Within r2SCAN meta-GGA, Au1 In1 Lu1 (space group P-62m, hexagonal) is found to have an elastic tensor component C11 of 169 GPa, an elastic tensor component C12 of 63.7 GPa, an elastic tensor component C13 of 85.1 GPa, an elastic tensor component C33 of 105 GPa and an elastic tensor component C44 of 69.0 GPa.
Br2 Ce1 La1 Sb1 (space group P3m1, trigonal) was studied in r2SCAN+rVV10, where its net magnetization equals 0.24 μB/atom.
Within r2SCAN+rVV10, Ag1 Ge2 Te4 (space group P-42m, tetragonal) is found to have an ε′(633 nm) of 8.6 and an imaginary part of the dielectric function at 633 nm of 8.4.
Si6 Ta2 Ti1 (space group C222, orthorhombic) was studied in r2SCAN meta-GGA, where its DOS at the Fermi level equals 0.21 per eV per atom.